HSEsol predicts that a Se dopant on a W site (Se(W)) in WAlO4 (C2/m) (1 of 6 replaced) has a calculated max. energy gap near EF of 2.398 eV and a calculated energy of the lowest unoccupied state relative to the highest occupied state of 2.398 eV.

PBEsol gives a Cr dopant on a Fe site (Cr(Fe)) (site 4 of 5) in MnFe5CoNi5 (P4mm) (with 10% chromium) (remark: doubtful) a cell parameter a of 2.458 Å, a length of lattice vector c of 21.24 Å, an average distance from the impurity site to the 12 nearest atoms of 2.473 Å and a lattice volume change on a per-atom basis of 0.780 %.

BLYP predicts that a neutral Sn monovacancy (V(Sn)) in Sn3PtS7Te (R3m) (pure-element reservoirs, 24-atom supercell) (remark: doubtful: it includes the strain energy of another functional's geometry) has a ΔEf of 1.15 eV.

HSEsol gives the (110) surface plane of YZn2Ge2 (Cmcm) (d_slab = 7.8 Å) a work function Φ of 4.24 eV.

PBEsol gives K4SnPbSe2Te2 (Pm) a V/N of 39.2 Å^3/atom.

OFR2 predicts that a neutral Si-on-Rh antisite (Si(Rh)) in YbRh2Si2 (ytterbium rhodium silicide) (I4/mmm) (pure-element reservoirs, 25-atom supercell) (remark: doubtful: it includes the strain energy of another functional's geometry) has a ΔEf of 2.68 eV.

r2SCAN predicts that the (001) surface of Ti5Nb2 (C2/c) (5.4 Å film) (remark: doubtful: the cells may differ in a second way, such as a distortion that only some of them made, so their differences needn't come from the stated change) has a work function Φ of 3.56 eV.

mBEEF gives a Hg dopant on an Ag site (Hg(Ag)) (8-fold site) in weberite-type Ag2ZnAlF7 (1 of 8 replaced) (remark: doubtful: it includes the strain energy of another functional's geometry) a substitutional energy of 1.01 eV.

SCAN+rVV10 gives a neutral Cl monovacancy (V(Cl)) (8-fold site) in α-Y2NCl3 (supercell of 24 atoms) a max. atomic spin moment ms of 0.100 μ_B.

PBEsol predicts that a neutral Sr monovacancy (V(Sr)) in SrCaNI (R3m) (supercell of 28 atoms) has a total spin magnetic moment of the cell of 2 μ_B and a max. atomic spin moment ms of 0.490 μ_B.

r2SCAN+D3(BJ) predicts that a Nb dopant on a Ta site (Nb(Ta)) in TiTaIr2 (P4/mmm) (1 of 8 replaced) has a substitutional energy of 0.01 eV.

HSE06 predicts that the (0001) surface plane of MnPt3 (P63/mmc) (d_slab = 9.0 Å) (remark: doubtful) has a work function Φ of 5.11 eV.

TM gives a neutral Al monovacancy (V(Al)) (2-fold site) in BaPd2Al9 (P6/mmm) (pure-element reservoirs, 24-atom supercell) (remark: doubtful: it includes the strain energy of another functional's geometry) a ΔEf of 0.52 eV.

PBEsol predicts that a Ca dopant on a Mg site (Ca(Mg)) (next to 8 Pt and 4 Zn) in ordered Mg0.75Zn0.25Pt (C2/m) (1 of 12 replaced) has a substitutional energy of 0.65 eV.

PBEsol predicts that Mg3PdAu (Cmcm) has a calculated electronic band gap of 0.00 eV.

PET-OMat-S (machine-learned potential) predicts that WFe5Al4 (P4/mmm) has a bulk modulus B of 180 GPa.

HSE06 predicts that a thin (010)-oriented layer of La5RuSn2 (~12 Å thick, indexed on the ordered crystal's axes, outermost La replaced by Y) has a work function Φ of 3.10 eV.

r2SCAN+D3(BJ) gives a neutral Pt monovacancy (V(Pt)) (site 2 of 5) in ordered PtSe1.4Te0.6 (P3m1) (pure-element reservoirs, 45-atom supercell) (remark: doubtful) a ΔEf of 2.36 eV.

r2SCAN gives a neutral Sn-on-Pd antisite (Sn(Pd)) in PdAgCu4Sn2 (Pm) (supercell of 32 atoms) a mean radial displacement of the defect's first coordination shell (positive outward) of 0.076 Å and a maximum host-atom displacement Δr_max of 0.269 Å.

HSE06 gives a neutral Pb-on-Se antisite (Pb(Se)) (site 2 of 2) in Pb7Se4Te3 (Immm) (pure-element reservoirs, 28-atom supercell) (remark: doubtful: it includes the strain energy of another functional's geometry) a ΔEf of 3.06 eV.

PBEsol gives a neutral As monovacancy (V(As)) in B3P2As (P3m1) (pure-element reservoirs, 24-atom supercell) a ΔEf of 4.93 eV.

HSE06 gives a neutral Te-on-Au antisite in BaLaAuTe3 (Cmcm) (36-atom cell) a calculated max. energy gap near EF of 1.481 eV and a calculated energy of the lowest unoccupied state relative to the highest occupied state of 0.000 eV.

HSE06 gives the (100) surface plane of Cu2AlBS4 (I-4) (d_slab = 5.1 Å) (remark: doubtful: the cells may differ in a second way, such as a distortion that only some of them made, so their differences needn't come from the stated change) a calculated electronic band gap of 2.70 eV.

HISS predicts that the (100) surface plane of Ta2NbWRu2 (Cmmm) (d_slab = 6.7 Å) has a calculated electronic band gap of 0.00 eV.